* Ga$_{4}$As$_{3}$Bi (Pmm2), +1.5% biaxial strain in (001), no Poisson relaxation: SevenNet-0 (machine-learned potential) energy relative to the unstrained cell 3.467 meV/atom, mean in-plane stress, positive in tension 1.391 GPa
* Hf3CoNiSi3 (Amm2), -0.8% biaxial strain in the (001) plane: SevenNet-0 (machine-learned potential) energy relative to the unstrained cell 1.004 meV/atom, mean in-plane stress, positive in tension -1.310 GPa